Computed values

With DD-PBE0 on HSE06 geometries, we obtain for the point defect Re_Si in 4H-silicon carbide (4H polytype, charge +2, spin 1/2, on the quasi-cubic site of Si, about C1 symmetry, nucleus: C with 3 Si at 1.92 to 1.94 Å and 1 Re at 1.94 Å, 1.94 Å from the atom with the most spin) an A_iso(¹³C) of -12.8 MHz, a dipolar ¹³C hyperfine coupling constant T (A∥ = a_iso + 2T) of 3.64 MHz and a spin-up minus spin-down electron count in the atom's Voronoi cell of 0.030 electrons. With HSE06, we obtain for the point defect Ni_C in cubic diamond (carbon) (charge +1, spin 1/2, about C2v symmetry, nucleus: C with 3 C at 1.51 to 1.52 Å and 1 Ni at 1.78 Å, 1.78 Å from the atom with the most spin, mean of 2 alike) an A_iso(¹³C) of -7.33 MHz, a dipolar ¹³C hyperfine coupling constant T (A∥ = a_iso + 2T) of -1.61 MHz, a spin-up minus spin-down electron count in the atom's Voronoi cell of -0.010 electrons, a s-projected spin magnetization within the atom's PAW sphere of -0.001 electrons and a l = 1 component of the spin population in the atom's PAW sphere of -0.011 electrons.